Calculated properties

crystal & space group & theory & result \\
\hline
BaMnSrTe₃ & Pnma, No. 62 & r2SCAN+rVV10 shifted to the HSE06 gap & a-axis refractive index at 589 nm 2.77; refractive index for 589 nm light polarised parallel to the b-axis 2.75; nc(589 nm) 2.78 \\
Ba₂Cl₇Er & P2₁/c, No. 14 & r2SCAN+rVV10 & density of states effective mass for electrons 6.5 mₑ; electron effective density of states (Nc) at room temperature 4.2e+20 cm^-3; energy separation between the two lowest conduction bands 0.00 eV; valence-band hole effective mass 16 mₑ; effective hole mass for density of states calculations 11 mₑ; Nv at room temperature 9.8e+20 cm^-3 \\
Ba₂MoO₆Sr & Fm3̄m, No. 225 & r2SCAN with spin–orbit coupling & SOC-induced split-off energy of the valence band 0.018 eV; spin splitting of the valence band 0.00 meV; valence-band linear Rashba/Dresselhaus spin-splitting coefficient 0.00 eV Å; magnitude of the conduction-band spin splitting 0.00 meV; CB spin-splitting coefficient α 0.00 eV Å \\
sodium dithionate & P3̄1m, No. 162 & r2SCAN shifted to the HSE06 gap & refractive index perpendicular to the c axis at 589 nm 1.60; nc(589 nm) 1.61 \\
Au₅Sc & Cmmm, No. 65 & r2SCAN & λ at the reflectance dip 500 nm; reflectance at the dip minimum 36 % \\
Ba2Pt6SiP & R-3m & r2SCAN & bare plasma frequency ωpl 3.58 eV; vF,rms 5.27 ×10⁵ m/s; figure of merit ρ0λ 21.6 ×10⁻¹⁶ Ω m²; minimum plasma energy ħω_p 2.23 eV; largest principal value of ωp 4.09 eV; ρ0λ along the best axis 16.8 ×10⁻¹⁶ Ω m² \\
CCl₁₈NaW₆ & P1, No. 1 & r2SCAN+U+rVV10 & Pugh's ratio B/G 1.55; speed of sound (longitudinal) 2.62 km/s; transverse elastic wave velocity vt 1.54 km/s; vm 1.71 km/s; θD 176 K; minimum lattice thermal conductivity 0.38 W m⁻¹ K⁻¹ \\
Bi2Mo2O7(TeO3)2 & P-1 & r2SCAN & Bi 6s electron count per atom (filled states) 1.8; normalized first moment of the occupied Bi 6s projected density of states about the VBM -7.81 eV; Bi 6p electron count per atom (filled states) 1.2; normalized first moment of the occupied Bi 6p projected density of states about the VBM -3.85 eV; Mo 4d electron count per atom (filled states) 3.4; normalized first moment of the occupied Mo 4d projected density of states about the VBM -4.28 eV \\
Cu₂La₂Pd₅ & P4/mmm, No. 123 & r2SCAN & calculated band-gap energy 0.00 eV \\
Au₃Ga₄Si₂Sr₂ & Cmmm, No. 65 & r2SCAN & mean Bader charge on strontium atoms 1.41 e; mean Bader charge on gold atoms -1.21 e; mean Bader charge on gallium atoms 0.44 e; mean Bader charge on silicon atoms -0.47 e \\
Al₂Po₃ & Imm2, No. 44 & r2SCAN shifted to the HSE06 gap with spin–orbit coupling & a-axis refractive index at 589 nm 3.51; refractive index for 589 nm light polarised parallel to the b-axis 3.68; nc(589 nm) 3.52 \\
Cl₄CsTlZn & P2₁/m, No. 11 & r2SCAN shifted to the HSE06 gap with spin–orbit coupling & long-wavelength limit of the optical refractive index n∞ 1.82; electronic part of the relative permittivity (εel) 3.32; n(589 nm) 1.86; zero-frequency electronic birefringence Δn(0) 0.039; double refraction for 589 nm light 0.045; Abbe number Vd 29 \\
Au₂CaPd₆ & P4₂/mnm, No. 136 & r2SCAN & Pd 4d electron count per atom (filled states) 9.4; occupied Pd 4d band center relative to the Fermi level -2.11 eV; Au 5d electron count per atom (filled states) 9.7; occupied Au 5d band center relative to the Fermi level -4.08 eV \\
AgCa₃Ge₃ & C2/m, No. 12 & r2SCAN & mean Bader charge on calcium atoms 1.37 e; mean Bader charge on silver atoms -0.60 e; mean Bader charge on germanium atoms -1.17 e \\
Mo₅V₅W₂ & C2/m, No. 12 & r2SCAN & real part of the dielectric function at 633 nm -2.1; imaginary dielectric function ε2(633 nm) 28 \\
AmO₆RhSr₃ & R3̄c, No. 167 & r2SCAN & E above hull 30 meV/atom; crystal binding energy relative to isolated atoms 5.38 eV per atom; mass per unit volume 7.31 g cm⁻³; SOC-corrected formation energy -2.650 eV per atom \\
O₂₄P₆Ta₃V & P1, No. 1 & r2SCAN+U & pressure derivative of the band gap 0.5 meV/GPa; calculated hydrostatic deformation potential of the gap (dE_g/dlnV) -0.04 eV; calculated volume deformation potential of the minimum direct band gap 0.01 eV; logarithmic volume derivative of the magnetic moment -0.02; B 70.8 GPa \\
Y6As3P2S & C2/m & r2SCAN & occupied P 3p band center relative to the Fermi level -2.97 eV; S 3p electron count per atom (filled states) 4.7; occupied S 3p band center relative to the Fermi level -4.89 eV \\
AgS₃ScSn & Pnma, No. 62 & r2SCAN & principal component of the electric field gradient at the silver site -7.83 ×10²¹ V/m²; electric field gradient asymmetry η at the silver nucleus 0.37; principal component of the electric field gradient at the scandium site 0.89 ×10²¹ V/m²; electric field gradient asymmetry η at the scandium nucleus 0.76; magnitude of CQ(Sc) 4.74 MHz; highest Sc NQR frequency 0.953 MHz \\
B₂Pt₅ & C2/c, No. 15 & r2SCAN & ΔEf -0.19 eV per atom \\
C₁₈H₁₀Cl₂O₂ & P1̄, No. 2 & r2SCAN+rVV10 & ΔEf -0.05 eV per atom \\
Mg5Ag2 & Ibam & r2SCAN & compression modulus 53 GPa \\
BaFTe₂Y & P4/mmm, No. 123 & r2SCAN & r2SCAN band gap without spin-orbit coupling 1.16 eV \\
GaPdYb & Pnma, No. 62 & r2SCAN & ⟨V_Bader⟩(Yb) 16.2 Å^3; ⟨V_Bader⟩(Pd) 23.8 Å^3; ⟨V_Bader⟩(Ga) 18.1 Å^3 \\
Cs4NpF10 & I4/m & r2SCAN+U & magnetic moment on the neptunium atom 1.00 Bohr magnetons \\
Ge₃RhY₃ & C2/m, No. 12 & r2SCAN & stiffness matrix element C46 0.4 GPa \\
Al₅HfMnNi & I4mm, No. 107 & r2SCAN & magnetic moment on the hafnium atom 0.05 Bohr magnetons; magnetic moment on the manganese atom 3.01 Bohr magnetons; magnetic moment on the nickel atom 0.19 Bohr magnetons \\
Ca₂N₃V & Cmc2₁, No. 36 & HSE06 & calculated band-gap energy 2.95 eV \\
C5H5AgO4 & C2/c & r2SCAN+rVV10 & O 2p electron count per atom (filled states) 4.6; normalized first moment of the occupied O 2p projected density of states about the VBM -4.76 eV \\
Cl₂HTl & I4/mcm, No. 140 & r2SCAN+rVV10 & basal-plane hole effective mass 0.70 mₑ; hole mass parallel to the c-axis 0.69 mₑ \\
Al₃Ca₃CuSi₂ & P6̄2m, No. 189 & r2SCAN & magnitude of CQ(Cu) 8.99 MHz; highest Cu NQR frequency 4.50 MHz; principal component of the electric field gradient at the aluminum site -1.10 ×10²¹ V/m²; electric field gradient asymmetry η at the aluminum nucleus 0.11; magnitude of CQ(Al) 3.91 MHz; highest Al NQR frequency 1.17 MHz \\
sodium hexanitrorhodate(III) & R3̄m, No. 166 & r2SCAN & Rh 4d electron count per atom (filled states) 7.7; normalized first moment of the occupied Rh 4d projected density of states about the VBM -2.05 eV; N 2p electron count per atom (filled states) 2.5; normalized first moment of the occupied N 2p projected density of states about the VBM -7.22 eV; O 2p electron count per atom (filled states) 4.5; normalized first moment of the occupied O 2p projected density of states about the VBM -3.66 eV \\